Calculated properties

With HSE06 hybrid DFT, we obtain for Co7Cu5 in No. 156 (constrained to the Rh5Co7 lattice) a total magnetic moment per atom of 1.15 μB/atom.

Calculations on chalcopyrite CuBSe2 in No. 122 (at a pressure of 3 GPa) with HSE06 hybrid DFT yield an electron effective mass m* of 0.38 mₑ.

Calculations on SnPb9Si2 in P-4m2 with PET-OMAD-S (machine-learned potential) yield a single-crystal elastic constant C44 of 17.01 GPa, a Poisson's ratio (Voigt–Reuss–Hill average) of 0.341, an aggregate compressional wave velocity VP of 2.559 km s⁻¹, a transverse elastic wave velocity in the polycrystal of 1.258 km s⁻¹ and an elastic-constant Debye temperature TD of 126.6 K.

Calculations on Al2NiRh in No. 51 with r2SCAN meta-GGA yield a unit-cell edge length a of 4.157 angstrom, a lattice parameter b of 2.902 angstrom, a length of lattice vector c of 8.316 angstrom, a density of 7.136 g/cm^3 and an average nearest-neighbor distance of 2.499 angstrom.

Calculations on Mn2CdGeO6 in No. 146 (constrained to the MgMn2GeO6 lattice) with DFT (PBEsol) yield a total magnetic moment per atom of 0.20 μB/atom.

With HSE06+D3, we obtain for H6SeSBr2 in No. 160 (+0.5% (0001) biaxial strain) a calculated min. direct gap of 5.540 eV.

With r2SCAN+D3(BJ), we obtain for Pt2TaS3Se3 in No. 8 (+2.4% (100) biaxial strain) a unit-cell edge length a of 12.70 angstrom, a lattice parameter b of 3.638 angstrom, a length of lattice vector c of 8.583 angstrom, a density of 7.928 g/cm^3, an average nearest-neighbor distance of 2.424 angstrom and a shortest bond length from Ta to its first coordination sphere of 2.329 angstrom.

With rev-vdW-DF2, we obtain for BSe in No. 225 a bulk modulus B0 of 116 GPa.